Simulation summary

interstitial S atom beneath the ScSi(010) surface with Sc termination, c < a < b setting, S coverage 1.7 nm⁻², lowest-energy site at depth ≤ 2.15 Å by RPBE on rescaled rev-vdW-DF2 geometries (remark: the same calculation in rev-vdW-DF2 missed its lab check on pure metals; run without spin, though it may be magnetic; metastable, as a structure with a displaced host atom lies over 1 eV lower) => absorption energy (S taken from gaseous H2S minus H2, negative if exothermic) 2.09 eV, energy relative to S on the surface 3.87 eV
subsurface C interstitial in TiSi(210) (Si/Ti termination), axes b < c < a, 1.0 C atoms/nm², most stable site up to 2.15 Å deep by r²SCAN+rVV10 on rescaled rev-vdW-DF2 geometries (remark: the same calculation in rev-vdW-DF2 missed its lab check on pure metals; a host atom moved far off its site) => absorption energy (C taken from gaseous CH4 minus 2 H2, negative if exothermic) 2.14 eV, energy relative to C on the surface -0.32 eV
interstitial sulfur just below the palladium (111) surface, 1.7 S nm⁻², minimum-energy site for 2.15 Å ≤ depth ≤ 4.3 Å by RPBE on rescaled rev-vdW-DF2 geometries (remark: the same calculation in rev-vdW-DF2 missed its lab check on pure metals) => absorption energy (S taken from gaseous H2S minus H2, negative if exothermic) 0.50 eV, energy relative to S on the surface 1.86 eV
subsurface interstitial H under the W(100) surface, 1.2 H atoms/nm², most stable site up to 2.15 Å deep by r²SCAN+rVV10 on rescaled rev-vdW-DF2 geometries (remark: the same calculation in rev-vdW-DF2 missed its lab check on pure metals) => absorption energy (H taken from gaseous ½ H2, negative if exothermic) 0.72 eV, energy relative to H on the surface 1.74 eV
subsurface interstitial Cl under the Al-terminated γ-TiAl(110) surface, indices of the four-atom cell, 1.5 Cl atoms/nm², most stable site 2.15 to 5 Å deep by rev-vdW-DF2 (remark: this method missed its lab check on pure metals; metastable, as a structure with a displaced host atom lies lower) => absorption energy (Cl taken from gaseous HCl minus ½ H2, negative if exothermic) 2.77 eV, energy relative to Cl on the surface 4.15 eV
interstitial oxygen just below the titanium (0001) surface, 1.9 O atoms/nm², lowest-energy site within 2.15 Å below the surface by RPBE on rescaled rev-vdW-DF2 geometries (remark: the same calculation in rev-vdW-DF2 missed its lab check on pure metals; magnetic, but relaxed without spin) => absorption energy (O taken from gaseous H2O minus H2, negative if exothermic) -2.21 eV, energy relative to O on the surface 1.08 eV
tetragonal MoSi2(110) (Mo/Si-terminated) with O in a subsurface interstitial site, 1.9 O nm⁻², minimum-energy site for 2.15 Å ≤ depth ≤ 4.3 Å by BEEF-vdW on rescaled rev-vdW-DF2 geometries (remark: the same calculation in rev-vdW-DF2 missed its lab check on pure metals) => absorption energy (O taken from gaseous H2O minus H2, negative if exothermic) 3.20 eV, energy relative to O on the surface 4.12 eV